According to LC-ωPBE-D3(BJ)/SMD//B3LYP-D4, the aqueous cleavage of the In-P bond of In(OH)2(H2O)-PH2 (a cluster model of InP) by acid hydrolysis with H3O⁺ (no further explicit waters, etchant at 1 mol/L, hydrolysis) (remark: this method missed its lab check; includes the metal's uptake of water; the metal may hold too few waters; with so few waters the separated reactants lie too high, so the etchant seems too reactive) has a Gibbs energy of the reactant complex relative to the separated reactants (25 °C) of -93.4 kJ/mol, a Gibbs energy of the first transition state relative to the separated reactants (2 H transfers, 25 °C) of 4.6 kJ/mol, a Gibbs energy of the intermediate relative to the separated reactants (with the bond whole and no new group other than water on the metal, 25 °C) of -66.9 kJ/mol and a Gibbs energy of the product complex relative to the separated reactants (25 °C) of -31.2 kJ/mol.
According to ωB97M-V/C-PCM//B3LYP-D4, Si–O bond cleavage in the low-k organosilicate cluster model Si(CH3)2(OH)–OSi(OH)3 by two HF molecules in aqueous solution (3 further explicit waters, etchant at 1 mol/L, its parts already together, associative path) (remark: this method missed its lab check) has a Gibbs energy of the reactant complex relative to the separated reactants (25 °C) of 19.3 kJ/mol, a Gibbs energy of the first transition state relative to the separated reactants (Si-F forms, 25 °C) of 68.3 kJ/mol, a Gibbs energy of the intermediate relative to the separated reactants (adduct, 25 °C) of 38.4 kJ/mol, a Gibbs energy of the second transition state relative to the separated reactants (Si-O breaks and 2 H transfers, 25 °C) of 69.7 kJ/mol and a Gibbs energy of the product complex relative to the separated reactants (25 °C) of 19.4 kJ/mol.
At the PBE0-D3(BJ)/SMD//B3LYP-D4 level, Si-Si bond oxidation by H2O2 in water (silicon cluster model Si(OH)3-SiH(SiH3)2) (3 further explicit waters, etchant at 1 mol/L, multistep oxidation) (remark: this method missed its lab check) shows a Gibbs energy of the reactant complex relative to the separated reactants (25 °C) of 14.6 kJ/mol, a Gibbs energy of the first intermediate relative to the separated reactants (adduct, 25 °C) of 73.7 kJ/mol, a Gibbs energy of the second transition state relative to the separated reactants (H transfer, 25 °C) of 72.4 kJ/mol, a Gibbs energy of the second intermediate relative to the separated reactants (adduct, 25 °C) of 58.1 kJ/mol, a Gibbs energy of the third transition state relative to the separated reactants (Si-O forms, Si-Si breaks, O-O breaks and 2 H transfers, 25 °C) of 88.0 kJ/mol and a Gibbs energy of the product complex relative to the separated reactants (25 °C) of -494.9 kJ/mol.
At the LC-ωPBE-D3(BJ)/SMD//B3LYP-D4 level, the aqueous cleavage of the Si-N bond of Si(SiH3)2(NH2)-NHSiH3 (a cluster model of silicon-rich nitride) by water (3 further explicit waters, in pure water, associative path) (remark: this method missed its lab check) shows a Gibbs energy of the reactant complex relative to the separated reactants (25 °C) of 14.5 kJ/mol, a Gibbs energy of the first transition state relative to the separated reactants (Si-O forms and H transfer, 25 °C) of 72.5 kJ/mol, a Gibbs energy of the first intermediate relative to the separated reactants (adduct, 25 °C) of 5.3 kJ/mol, a Gibbs energy of the second transition state relative to the separated reactants (2 H transfers, 25 °C) of 70.7 kJ/mol, a Gibbs energy of the second intermediate relative to the separated reactants (adduct, 25 °C) of 34.9 kJ/mol and a Gibbs energy of the third transition state relative to the separated reactants (Si-N breaks and H transfer, 25 °C) of 53.2 kJ/mol.
According to ωB97M-V/SMD//B3LYP-D4, acidic Ge–N hydrolysis of GeF3-NHGe(OH)3 (oxidized Ge nitride surface cluster) with H3O⁺(aq) (3 further explicit waters, etchant at 1 mol/L, associative path) (remark: this method missed its lab check; probably too high, as the hydronium must stay beside the bond) has a Gibbs energy of the reactant complex relative to the separated reactants (25 °C) of 33.2 kJ/mol, a Gibbs energy of the first intermediate relative to the separated reactants (adduct, 25 °C) of 23.6 kJ/mol, a Gibbs energy of the second transition state relative to the separated reactants (H transfer, 25 °C) of 26.6 kJ/mol, a Gibbs energy of the second intermediate relative to the separated reactants (adduct, 25 °C) of 1.7 kJ/mol, a Gibbs energy of the third intermediate relative to the separated reactants (adduct, 25 °C) of -5.9 kJ/mol and a Gibbs energy of the fourth transition state relative to the separated reactants (Ge-O forms, 25 °C) of 2.9 kJ/mol.
At the LC-ωPBE-D3(BJ)/SMD//B3LYP-D4 level, Si-N bond breaking in silicon nitride (modeled by the cluster Si(NH2)F2-N(SiH3)2) by an aqueous etchant of HF plus HCl (3 further explicit waters, etchant at 1 mol/L, its parts already together, associative path) (remark: this method missed its lab check) shows a Gibbs energy of the reactant complex relative to the separated reactants (25 °C) of 15.1 kJ/mol, a Gibbs energy of the first intermediate relative to the separated reactants (adduct, 25 °C) of -34.0 kJ/mol, a Gibbs energy of the second transition state relative to the separated reactants (Si-O forms and H transfer, 25 °C) of -29.7 kJ/mol, a Gibbs energy of the second intermediate relative to the separated reactants (adduct, 25 °C) of -34.1 kJ/mol, a Gibbs energy of the third intermediate relative to the separated reactants (adduct, 25 °C) of -88.8 kJ/mol and a Gibbs energy of the fourth transition state relative to the separated reactants (H transfer, 25 °C) of -73.1 kJ/mol.
According to PBE0-D3(BJ)/SMD//B3LYP-D4, the aqueous cleavage of the Ti-O bond of Ti(OH)3-OTi(OH)3 (a cluster model of TiO2) by HF (1 further explicit water, etchant at 1 mol/L, a path on which the metal first binds the new group) (remark: this method missed its lab check; includes the metal's uptake of water; the metal may hold too few waters; forms with a further bridge, which can be much lower, were left out) has a Gibbs energy of the reactant complex relative to the separated reactants (25 °C) of 6.2 kJ/mol, a Gibbs energy of the intermediate relative to the separated reactants (with the bond whole and a new group other than water on the metal, 25 °C) of -22.4 kJ/mol, a Gibbs energy of the second transition state relative to the separated reactants (Ti-O breaks, 25 °C) of 34.0 kJ/mol and a Gibbs energy of the product complex relative to the separated reactants (25 °C) of 5.0 kJ/mol.
At the ωB97M-V/C-PCM//B3LYP-D4 level, the aqueous cleavage of the Zn-O bond of Zn(OH)(H2O)2-OIn(OH)2(H2O) (a cluster model of an oxide of In, Ga, Zn or Sn, such as IGZO or ITO) by HF (3 further explicit waters, etchant at 1 mol/L, a path on which the metal first binds the new group) (remark: this method missed its lab check; includes the metal's uptake of water; the metal may hold too few waters; forms with a further bridge, which can be much lower, were left out) shows a Gibbs energy of the reactant complex relative to the separated reactants (25 °C) of -52.7 kJ/mol, a Gibbs energy of the first transition state relative to the separated reactants (Zn-F forms, 25 °C) of -31.6 kJ/mol, a Gibbs energy of the intermediate relative to the separated reactants (with the bond whole and a new group other than water on the metal, 25 °C) of -61.4 kJ/mol, a Gibbs energy of the second transition state relative to the separated reactants (Zn-O forms and Zn-O breaks, 25 °C) of -23.1 kJ/mol and a Gibbs energy of the product complex relative to the separated reactants (25 °C) of -47.6 kJ/mol.
At the LC-ωPBE-D3(BJ)/SMD//B3LYP-D4 level, the aqueous oxidation of the Si-H bond of Si-H on the dimer of a nine-atom cage cut from Si(100) and capped with H (a cluster model of silicon) by H2O2 with NH3 (3 further explicit waters, etchant at 1 mol/L, its parts already together, multistep oxidation) (remark: this method missed its lab check) shows a Gibbs energy of the reactant complex relative to the separated reactants (25 °C) of 26.6 kJ/mol, a Gibbs energy of the first transition state relative to the separated reactants (Si-O forms, 25 °C) of 71.2 kJ/mol, a Gibbs energy of the intermediate relative to the separated reactants (adduct, 25 °C) of 63.4 kJ/mol, a Gibbs energy of the second transition state relative to the separated reactants (H-O forms, Si-H breaks and O-O breaks, 25 °C) of 141.2 kJ/mol and a Gibbs energy of the product complex relative to the separated reactants (25 °C) of -380.4 kJ/mol.
At the ωB97M-V/SMD//B3LYP-D4 level, Si–N bond cleavage in water of the SiON model cluster Si(OSiH3)3–NHSiH3 by F⁻ accompanied by NH4⁺ (3 further explicit waters, etchant at 1 mol/L, its parts already together, associative path) (remark: this method missed its lab check) shows a Gibbs energy of the reactant complex relative to the separated reactants (25 °C) of 34.2 kJ/mol, a Gibbs energy of the first transition state relative to the separated reactants (Si-F forms, 25 °C) of 40.7 kJ/mol, a Gibbs energy of the first intermediate relative to the separated reactants (adduct, 25 °C) of 20.0 kJ/mol, a Gibbs energy of the second transition state relative to the separated reactants (H transfer, 25 °C) of 51.0 kJ/mol, a Gibbs energy of the second intermediate relative to the separated reactants (adduct, 25 °C) of 22.9 kJ/mol and a Gibbs energy of the third transition state relative to the separated reactants (Si-N breaks, 25 °C) of 43.8 kJ/mol.
According to ωB97M-V/SMD//B3LYP-D4, the aqueous etch step in which the Si-O bond of the Al-silicate cluster Si(OH)3-OAl(OH)2(H2O) is acid-hydrolyzed with H3O⁺ (3 further explicit waters, etchant at 1 mol/L, associative path) (remark: this method missed its lab check; includes the metal's uptake of water; the metal may hold too few waters; forms with a further bridge, which can be much lower, were left out) has a Gibbs energy of the reactant complex relative to the separated reactants (25 °C) of -28.0 kJ/mol, a Gibbs energy of the first intermediate relative to the separated reactants (adduct, 25 °C) of 33.0 kJ/mol, a Gibbs energy of the second transition state relative to the separated reactants (H transfer, 25 °C) of 41.6 kJ/mol, a Gibbs energy of the second intermediate relative to the separated reactants (adduct, 25 °C) of 15.9 kJ/mol and a Gibbs energy of the third transition state relative to the separated reactants (Si-O breaks, 25 °C) of 33.4 kJ/mol.
At the r²SCAN-D4/SMD//B3LYP-D4 level, the aqueous cleavage of the Si-O bond of Si(OSiH3)2(O⁻)-OSiH3 (a cluster model of SiO2 in an alkali) by water (3 further explicit waters, in pure water, associative path) (remark: this method missed its lab check) shows a Gibbs energy of the reactant complex relative to the separated reactants (25 °C) of -25.8 kJ/mol, a Gibbs energy of the first transition state relative to the separated reactants (Si-O forms and H transfer, 25 °C) of 43.3 kJ/mol, a Gibbs energy of the intermediate relative to the separated reactants (adduct, 25 °C) of 1.9 kJ/mol, a Gibbs energy of the second transition state relative to the separated reactants (Si-O breaks, 25 °C) of 26.5 kJ/mol and a Gibbs energy of the product complex relative to the separated reactants (25 °C) of -15.8 kJ/mol.
According to PBE0-D3(BJ)/SMD//B3LYP-D4, the aqueous cleavage of the Si-O bond of Si(OSiH3)2(O⁻)-OSiH3 (a cluster model of SiO2 in an alkali) by H3PO4 (3 further explicit waters, etchant at 1 mol/L, associative path) (remark: this method missed its lab check) has a Gibbs energy of the reactant complex relative to the separated reactants (25 °C) of -49.3 kJ/mol, a Gibbs energy of the first transition state relative to the separated reactants (Si-O forms, 25 °C) of -10.0 kJ/mol, a Gibbs energy of the intermediate relative to the separated reactants (adduct, 25 °C) of -23.0 kJ/mol, a Gibbs energy of the second transition state relative to the separated reactants (Si-O breaks and H transfer, 25 °C) of 9.7 kJ/mol and a Gibbs energy of the product complex relative to the separated reactants (25 °C) of -47.0 kJ/mol.
At the ωB97M-V/C-PCM//B3LYP-D4 level, the aqueous cleavage of the Mo-O bond of MoO2(OH)-OMoO2OH (a cluster model of MoO3) by OH⁻ (3 further explicit waters, etchant at 1 mol/L, hydrolysis) (remark: this method missed its lab check; includes the metal's uptake of water; the metal may hold too few waters; forms with a further bridge, which can be much lower, were left out) shows a Gibbs energy of the reactant complex relative to the separated reactants (25 °C) of -130.9 kJ/mol.
According to ωB97M-V/SMD//B3LYP-D4, the aqueous cleavage of the Si-O bond of SiF3-OSi(OH)3 (a cluster model of SiO2) by acid hydrolysis with H3O⁺ (2 further explicit waters, etchant at 1 mol/L, associative path) (remark: this method missed its lab check; probably too high, as the hydronium must stay beside the bond) has a Gibbs energy of the reactant complex relative to the separated reactants (25 °C) of 26.0 kJ/mol, a Gibbs energy of the first transition state relative to the separated reactants (Si-O forms, 25 °C) of 46.3 kJ/mol, a Gibbs energy of the first intermediate relative to the separated reactants (adduct, 25 °C) of 39.5 kJ/mol, a Gibbs energy of the second transition state relative to the separated reactants (Si-O forms, 25 °C) of 67.2 kJ/mol, a Gibbs energy of the second intermediate relative to the separated reactants (adduct, 25 °C) of 58.6 kJ/mol and a Gibbs energy of the third intermediate relative to the separated reactants (adduct, 25 °C) of 54.9 kJ/mol.
According to r²SCAN-D4/SMD//B3LYP-D4, HCl-mediated Zr–O bond scission in the ZrO2 model cluster Zr(OH)F2-OZr(OH)3 in water (3 further explicit waters, etchant at 1 mol/L, its parts already together, a path on which the metal first binds the new group) (remark: this method missed its lab check; includes the metal's uptake of water; the metal may hold too few waters; forms with a further bridge, which can be much lower, were left out) has a Gibbs energy of the reactant complex relative to the separated reactants (25 °C) of -95.1 kJ/mol, a Gibbs energy of the first transition state relative to the separated reactants (Zr-Cl forms, 25 °C) of -76.2 kJ/mol, a Gibbs energy of the intermediate relative to the separated reactants (with the bond whole and a new group other than water on the metal, 25 °C) of -115.2 kJ/mol, a Gibbs energy of the second transition state relative to the separated reactants (Zr-O breaks, 25 °C) of -67.3 kJ/mol and a Gibbs energy of the product complex relative to the separated reactants (25 °C) of -82.4 kJ/mol.
According to r²SCAN-D4/SMD//B3LYP-D4, the aqueous cleavage of the Si-C bond of Si(OH)3-CH3 (a cluster model of a low-k organosilicate) by F⁻ (no further explicit waters, etchant at 1 mol/L, associative path) (remark: this method missed its lab check; with so few waters the separated reactants lie too high, so the etchant seems too reactive) has a Gibbs energy of the reactant complex relative to the separated reactants (25 °C) of -43.2 kJ/mol, a Gibbs energy of the first transition state relative to the separated reactants (Si-F forms, 25 °C) of -11.9 kJ/mol, a Gibbs energy of the intermediate relative to the separated reactants (adduct, 25 °C) of -30.5 kJ/mol, a Gibbs energy of the second transition state relative to the separated reactants (Si-C breaks and H transfer, 25 °C) of 65.8 kJ/mol and a Gibbs energy of the product complex relative to the separated reactants (25 °C) of -126.0 kJ/mol.
According to ωB97M-V/C-PCM//B3LYP-D4, the cleavage of the Ge–Si bond by aqueous F⁻ in the GeH2(SiH3)-SiH3 cluster model of SiGe (1 further explicit water, etchant at 1 mol/L, direct path with no adduct) (remark: this method missed its lab check; with so few waters the separated reactants lie too high, so the etchant seems too reactive) has a Gibbs energy of the reactant complex relative to the separated reactants (25 °C) of 32.0 kJ/mol, a Gibbs energy of the first transition state relative to the separated reactants (Ge-F forms, Ge-O forms and Ge-Si breaks, 25 °C) of 125.9 kJ/mol, a Gibbs energy of the intermediate relative to the separated reactants (with the bond broken and a new group on the center, 25 °C) of 116.8 kJ/mol, a Gibbs energy of the second transition state relative to the separated reactants (H transfer, 25 °C) of 128.9 kJ/mol and a Gibbs energy of the product complex relative to the separated reactants (25 °C) of 33.2 kJ/mol.
At the PBE0-D3(BJ)/SMD//B3LYP-D4 level, the aqueous cleavage of the Si-O bond of SiF3-OSn(OH)3 (a cluster model of a silicate of Sn) by HF (3 further explicit waters, etchant at 1 mol/L, associative path) (remark: this method missed its lab check; includes the metal's uptake of water; the metal may hold too few waters; forms with a further bridge, which can be much lower, were left out) shows a Gibbs energy of the reactant complex relative to the separated reactants (25 °C) of -32.5 kJ/mol, a Gibbs energy of the first transition state relative to the separated reactants (Si-F forms and H transfer, 25 °C) of -10.1 kJ/mol, a Gibbs energy of the first intermediate relative to the separated reactants (adduct, 25 °C) of -31.3 kJ/mol, a Gibbs energy of the second transition state relative to the separated reactants (2 H transfers, 25 °C) of -16.1 kJ/mol, a Gibbs energy of the second intermediate relative to the separated reactants (adduct, 25 °C) of -24.8 kJ/mol and a Gibbs energy of the third transition state relative to the separated reactants (Si-O forms, 25 °C) of -13.2 kJ/mol.
According to r²SCAN-D4/SMD//B3LYP-D4, HF-mediated Al–N bond scission in the AlN model cluster Al(OH)2(H2O)-NH2 in water (3 further explicit waters, etchant at 1 mol/L, a path on which the metal first binds the new group) (remark: this method missed its lab check; includes the metal's uptake of water; the metal may hold too few waters) has a Gibbs energy of the reactant complex relative to the separated reactants (25 °C) of -9.9 kJ/mol, a Gibbs energy of the first transition state relative to the separated reactants (Al-F forms and H transfer, 25 °C) of 16.1 kJ/mol, a Gibbs energy of the intermediate relative to the separated reactants (with the bond whole and a new group other than water on the metal, 25 °C) of -40.1 kJ/mol, a Gibbs energy of the second transition state relative to the separated reactants (Al-N breaks, 25 °C) of -6.8 kJ/mol and a Gibbs energy of the product complex relative to the separated reactants (25 °C) of -52.2 kJ/mol.
According to r²SCAN-D4/SMD//B3LYP-D4, acid hydrolysis of the Al–P bond in the AlP cluster model AlCl2(H2O)-PH2 by aqueous H3O⁺ (3 further explicit waters, etchant at 1 mol/L, hydrolysis) (remark: this method missed its lab check; includes the metal's uptake of water; the metal may hold too few waters) has a Gibbs energy of the reactant complex relative to the separated reactants (25 °C) of 13.2 kJ/mol, a Gibbs energy of the first transition state relative to the separated reactants (H transfer, 25 °C) of 24.5 kJ/mol, a Gibbs energy of the intermediate relative to the separated reactants (with the bond whole and no new group other than water on the metal, 25 °C) of -69.6 kJ/mol and a Gibbs energy of the product complex relative to the separated reactants (25 °C) of -92.0 kJ/mol.
According to r²SCAN-D4/SMD//B3LYP-D4, HF attack on cluster-modeled low-k organosilicate (Si(CH3)(OH)2-OSiH3) in water with Si-O bond rupture (4 further explicit waters, etchant at 1 mol/L, associative path) (remark: this method missed its lab check) has a Gibbs energy of the reactant complex relative to the separated reactants (25 °C) of 11.4 kJ/mol, a Gibbs energy of the first transition state relative to the separated reactants (Si-F forms, 25 °C) of 59.4 kJ/mol, a Gibbs energy of the first intermediate relative to the separated reactants (adduct, 25 °C) of 48.4 kJ/mol, a Gibbs energy of the second intermediate relative to the separated reactants (adduct, 25 °C) of 47.5 kJ/mol and a Gibbs energy of the product complex relative to the separated reactants (25 °C) of 5.6 kJ/mol.
According to LC-ωPBE-D3(BJ)/SMD//B3LYP-D4, the aqueous cleavage of the Si-O bond of Si(OH)2F-OSi(OH)3 (a cluster model of SiO2) by HF2⁻ with NH4⁺ (3 further explicit waters, etchant at 1 mol/L, its parts already together, associative path) (remark: this method missed its lab check) has a Gibbs energy of the reactant complex relative to the separated reactants (25 °C) of 7.4 kJ/mol.
According to ωB97M-V/C-PCM//B3LYP-D4, the cleavage of the Si–Ge bond by aqueous F⁻ in the Si(GeH3)(OH)F-GeH3 cluster model of SiGe (3 further explicit waters, etchant at 1 mol/L, associative path) (remark: this method missed its lab check) has a Gibbs energy of the reactant complex relative to the separated reactants (25 °C) of 17.6 kJ/mol, a Gibbs energy of the first intermediate relative to the separated reactants (adduct, 25 °C) of -7.3 kJ/mol, a Gibbs energy of the second transition state relative to the separated reactants (Si-Ge breaks, 25 °C) of 15.1 kJ/mol, a Gibbs energy of the second intermediate relative to the separated reactants (with the bond broken and a new group on the center, 25 °C) of 2.8 kJ/mol, a Gibbs energy of the third transition state relative to the separated reactants (H transfer, 25 °C) of 5.4 kJ/mol and a Gibbs energy of the product complex relative to the separated reactants (25 °C) of -98.9 kJ/mol.